Simulation summary

Q: What does rev-vdW-DF2 give for an ordered monolayer of the alkyne C6H10 (R-C≡CH → RCC* + ½ H2, R = butyl) on clean copper (100) surface (packing density 5.26 molecules/nm², 2 per supercell) (remark: this kind of calculation missed its lab check; such changes were mostly too negative)?
A: The coating-induced work function change is -1.96 eV.